Q: What does r²SCAN give for CsRbPtCl6 (F-43m)?
A: The electron effective mass is 0.82 m₀.

Task: estimate the PBE+D3(BJ) result for Cd2SnZnO4 (Amm2) (at 2 GPa).
Answer: mass per unit volume 7.240 g/cm³, avg. NN distance r_NN 2.149 angstrom and shortest O–neighbor distance in the first coordination shell 2.028 angstrom

Q: What does AM05 give for a 2D sheet of zinc dichloride (-2% biaxial strain in its plane)?
A: The ionisation energy is 7.54 eV.

Task: estimate the GGA-PBEsol result for cubic BZO (Pm3̄m).
Answer: mass per unit volume 6.240 g/cm³, avg. NN distance r_NN 2.269 angstrom, a-axis length 4.191 angstrom and mean Ba-site bond distance (CN = 4) 2.963 angstrom
Experiment gives it a density of 6.232 g/cm³ (perovskite type, X-ray cell volume) and a = 4.193 Å (cubic perovskite).